Simulation summary

Within DFT-HSE06, a neutral Te vacancy (site 5 of 5) in Sn3Ge5Se3Te5 in Pm (32-atom cell, from the pure elements) (remark: doubtful: it includes the strain energy of another functional's geometry) is found to have a defect formation enthalpy ΔH_f of 1.10 eV.

Within HSE03, the Ba2IrO4 (100) surface in I4/mmm (4.0-Å-thick slab) (remark: doubtful) is found to have a WF of 2.99 eV.

Within MS1, IrPd2AgO6 in R3 is found to have an electronic DOS in a window of about ±0.4 eV centered on the Fermi energy of 0.561 states/eV per atom.

the TaNbNi (010) surface in Fddd (6.3-Å-thick slab) was studied in DFT-PBEsol, where its electronic DOS in a window of about ±0.2 eV centered on the Fermi energy equals 1.179 states/eV per atom.

Within DFT-r2SCAN, BaCuSbSe3 in P21/m is found to have a volume per atom of 27.4 A^3/atom.

ordered Ba0.5Ca0.5PtGa in C2/m was studied in DFT-PBEsol, where its volume per atom equals 22.8 A^3/atom.

Ba2WAlO6 in I4/mmm was studied in BEEF-vdW, where its electronic DOS in a window of about ±0.4 eV centered on the Fermi energy equals 0.470 states/eV per atom.

Within r²SCAN+rVV10, the MnFe2Ni (11-20) surface in P3m1 (7.3-Å-thick slab) is found to have a specific surface energy of 2.06 J m⁻².

Au4CuGa2 in Pbam was studied in DFT-r2SCAN, where its calculated VBM–CBM gap equals 0.00 eV.

Experiment gives MnCo2Si (Fm-3m) an ordered moment of 3.6 μB (L21, for Mn). Heusler MnCo2Si in Fm-3m was studied in OFR2, where its electronic DOS in a window of about ±0.4 eV centered on the Fermi energy equals 0.317 states/eV per atom and its maximum spin magnetic moment on a single atom equals 3.022 Bohr magnetons.

Within r²SCAN-L, a Zn-on-Mg substitution (ZnMg) in trirutile-type MgBi2O6 (substitution level 1/4) is found to have a calculated gap between the highest occupied and lowest unoccupied levels of 0.000 eV.

Within PBEsol0, a neutral S vacancy (VS) (next to 2 Ba and 4 Sr) in ordered Ba0.25Sr0.75S in Cmmm (periodic cell with 48 atoms) is found to have a maximum spin magnetic moment on a single atom of 0.000 Bohr magnetons.